{"formula": "NTi6", "sg": "P-31m", "case": "under biaxial strain of +1% in the (0001) plane", "xc": "HSE06 hybrid DFT", "frequency of the lowest Γ-point optical mode (negative values denote imaginary frequencies) [cm⁻¹]": 178.5}
{"formula": "CrB-type BV", "case": "-2.4% strain applied along the [010] axis", "xc": "GGA-PBEsol", "frequency of the lowest Γ-point optical mode (negative values denote imaginary frequencies) [cm⁻¹]": 287.9}
{"formula": "ordered Si0.5Ge0.125Sn0.375", "sg": "R3m", "case": "under biaxial strain of -2% in the (0001) plane", "xc": "PET-OMAD-S (machine-learned potential)", "frequency of the lowest Γ-point optical mode (negative values denote imaginary frequencies) [cm⁻¹]": 36.72}
{"formula": "ordered W0.25Mo0.75SeTe", "sg": "P3m1", "xc": "rVV10", "frequency of the lowest Γ-point optical mode (negative values denote imaginary frequencies) [cm⁻¹]": 15.06}
{"formula": "AuFRaSe", "sg": "P4/nmm", "case": "under biaxial strain of -1.5% in the (110) plane", "xc": "HSE06 hybrid DFT", "frequency of the lowest Γ-point optical mode (negative values denote imaginary frequencies) [cm⁻¹]": -57.98}
{"formula": "CNNb2Ta2", "sg": "P3m1", "case": "under biaxial strain of +1% in the (0001) plane", "xc": "r2SCAN meta-GGA", "frequency of the lowest Γ-point optical mode (negative values denote imaginary frequencies) [cm⁻¹]": 71.54}
{"formula": "N4Ti3", "sg": "R-3m", "xc": "GGA-PBEsol", "frequency of the lowest Γ-point optical mode (negative values denote imaginary frequencies) [cm⁻¹]": -44.14}
{"formula": "In4Ga2P3As3", "sg": "P3m1", "case": "at 1 GPa", "xc": "HSE06 hybrid DFT", "frequency of the lowest Γ-point optical mode (negative values denote imaginary frequencies) [cm⁻¹]": 33.52}
{"formula": "Cd2F6Sr", "sg": "P-31m", "xc": "r2SCAN meta-GGA", "frequency of the lowest Γ-point optical mode (negative values denote imaginary frequencies) [cm⁻¹]": 56.07, "average ε∞": 2.217, "n∞ (orientational average)": 1.489, "birefringence Δn (ne − no)": -0.049}
{"formula": "CoPd3", "sg": "Pm-3m", "xc": "GGA-PBEsol", "frequency of the lowest Γ-point optical mode (negative values denote imaginary frequencies) [cm⁻¹]": 145.2}
{"formula": "At3NaSr", "sg": "P6_3/mmc", "case": "pressure: 3 GPa", "xc": "r2SCAN meta-GGA", "frequency of the lowest Γ-point optical mode (negative values denote imaginary frequencies) [cm⁻¹]": -72.61, "average ε∞": 3.979, "n∞ (orientational average)": 1.995, "birefringence Δn (ne − no)": -0.082}
{"formula": "Mn2AlB2 MAB phase", "sg": "Cmmm", "case": "+3% biaxial strain in the (001) plane", "xc": "MACE-MPA-0 (machine-learned potential)", "frequency of the lowest Γ-point optical mode (negative values denote imaginary frequencies) [cm⁻¹]": 177.7}
{"formula": "wurtzite CdO", "xc": "r2SCAN meta-GGA", "frequency of the lowest Γ-point optical mode (negative values denote imaginary frequencies) [cm⁻¹]": 58.73}
{"formula": "B20 PtAl", "sg": "P213", "case": "-0.8% biaxial strain in the (111) plane", "xc": "GGA-PBEsol", "frequency of the lowest Γ-point optical mode (negative values denote imaginary frequencies) [cm⁻¹]": 100.8}
{"formula": "CoFe2", "sg": "P-3m1", "case": "under biaxial strain of +3% in the (0001) plane", "xc": "EAM (force field)", "frequency of the lowest Γ-point optical mode (negative values denote imaginary frequencies) [cm⁻¹]": 130.8}
{"formula": "Ti2MoRu", "sg": "Fm-3m", "xc": "vdW-DF-C09", "frequency of the lowest Γ-point optical mode (negative values denote imaginary frequencies) [cm⁻¹]": 188.2}
{"formula": "Cu2S3Sn", "sg": "Imm2", "case": "under biaxial strain of +1% in the (001) plane", "xc": "GGA-PBEsol", "frequency of the lowest Γ-point optical mode (negative values denote imaginary frequencies) [cm⁻¹]": 64.84}
{"formula": "MgIn4As4Se", "sg": "R3m", "xc": "GGA-PBEsol", "frequency of the lowest Γ-point optical mode (negative values denote imaginary frequencies) [cm⁻¹]": 27.54}
{"formula": "S4TeZr", "sg": "P2/m", "case": "+1.8% shear, axes [100] and [010]", "xc": "HSE06+D3", "frequency of the lowest Γ-point optical mode (negative values denote imaginary frequencies) [cm⁻¹]": -60.17}
{"formula": "As3B2Ga", "sg": "P3m1", "case": "using the GaB2P3 cell parameters", "xc": "GGA-PBEsol", "frequency of the lowest Γ-point optical mode (negative values denote imaginary frequencies) [cm⁻¹]": 51.15}
{"formula": "O4TeZn", "sg": "P2/c", "case": "pressure: 12 GPa", "xc": "r2SCAN meta-GGA", "frequency of the lowest Γ-point optical mode (negative values denote imaginary frequencies) [cm⁻¹]": 143.2}
{"formula": "TiV3", "sg": "P4/mmm", "xc": "GGA-PBEsol", "frequency of the lowest Γ-point optical mode (negative values denote imaginary frequencies) [cm⁻¹]": 64.90}
{"formula": "ordered RbSe0.75S0.25", "sg": "P3m1", "xc": "r2SCAN meta-GGA", "frequency of the lowest Γ-point optical mode (negative values denote imaginary frequencies) [cm⁻¹]": 37.84}
{"formula": "Mg2BrI3", "sg": "Pm", "case": "+3% uniaxial strain along [010]", "xc": "HSE06+D3", "frequency of the lowest Γ-point optical mode (negative values denote imaginary frequencies) [cm⁻¹]": 61.27}